DFT-HSE06 gives a gallium vacancy (V_Ga) in monoclinic InGaZnO4 (space group #10) (Ga and Zn ordered in rows, charge 0, spin 1/2, about C1 symmetry, nucleus: In with 6 O at 2.13 to 2.22 Å, 4.74 Å from the atom with the most spin) (remark: the state is in doubt; the isotropic part lacks core polarization) a principal ¹¹⁵In hyperfine value (smallest in size) of -6.79 MHz, a principal ¹¹⁵In hyperfine value (middle in size) of -6.94 MHz and a principal ¹¹⁵In hyperfine value (largest in size) of -7.49 MHz. DFT-HSE06 gives a defect pair of carbon incorporated on the oxygen sublattice and an oxygen vacancy (C_O–V_O) in c-In2O3 (charge +1, spin 1/2, about C1 symmetry, nucleus: In with 5 O at 2.12 to 2.23 Å and 1 C at 2.45 Å, 2.45 Å from the atom with the most spin) (remark: this charge is never the stable one; the isotropic part lacks core polarization) a principal ¹¹⁵In hyperfine value (smallest in size) of 288 MHz, a principal ¹¹⁵In hyperfine value (middle in size) of 289 MHz and a principal ¹¹⁵In hyperfine value (largest in size) of 399 MHz.